Simulation summary

When BeCd2S2Se (Imm2) is calculated with GGA-PBEsol, the formation energy per atom is -0.65 eV atom⁻¹.
When LaVO4 (I41/a) (on the lattice of LaTaO4) is calculated with DD-r2SCANH+SOC, the computed direct band gap is 5.539 eV.
When ordered Mg0.5Hg0.5Se0.75Te0.25 (P3m1) (+2% (0001) biaxial strain) is calculated with vdW-DF3-opt1 (remark: without LO-TO splitting), the highest-frequency Γ mode without LO–TO splitting is 297 cm⁻¹.
When Sn2ZrS4Te2 (P3m1) is calculated with vdW-DF3-opt2, the volume is 25.3 Å3/atom.
When LiCdAlTe3 (Cm) is calculated with GGA-PBEsol, the lowest zone-center optical phonon frequency (negative if imaginary) is 35.55 cm⁻¹, the mean high-frequency relative permittivity is 7.065 and the orientationally averaged refractive index in the long-wavelength limit is 2.658.
When RbTlBa2Br6 (R3) is calculated with GGA-PBEsol, the low-frequency dielectric constant is 7.3.
We ran GGA-PBEsol on TlBiS2 (R-3m) (remark: without LO-TO splitting) and found that its highest-frequency Γ mode without LO–TO splitting is 236 cm⁻¹.
When ScBiO2I2 (P4mm) is calculated with HSE06+D3(BJ), the formation energy per atom is -2.02 eV atom⁻¹.
We ran EAM (force field) on TiPtCuAl (F-43m) and found that its lowest zone-center optical phonon frequency (negative if imaginary) is 120.6 cm⁻¹.
We ran MVS on Sc3Co (P63/mmc) (on the lattice of Sc3Sn) and found that its spin polarisation in the vicinity of the Fermi level is 34.02 % and its maximum local spin moment is 2.057 μB.
We ran r2SCAN meta-GGA on Al3GaSnSb2Te (Cm) and found that its volume is 29.8 Å3/atom.
We ran HSE06 hybrid DFT on ScAl2CNO (R-3m) (uniaxially strained by +3% along [11-20]) and found that its computed direct band gap is 1.967 eV, its strain energy is 10.16 meV per atom and its axial stress under uniaxial loading (tensile positive) is 9.653 GPa.
When Cs4TlI4Cl (I4) (uniaxially strained by +1.6% along [100]) is calculated with MGGAC, the computed bandgap is 4.44 eV.
We ran mBEEF on PdIn2 (I4/mcm) (remark: doubtful) and found that its DOS near EF (about ±0.2 eV) is 0.342 states/eV per atom.
When RuAl2 (I4/mmm) (uniaxially strained by +0.75% along [001]) is calculated with N12 (remark: without LO-TO splitting), the highest-frequency Γ mode without LO–TO splitting is 442 cm⁻¹.
When Ba2F2ClBr (P4mm) is calculated with r2SCAN meta-GGA, the formation energy per atom is -3.57 eV atom⁻¹.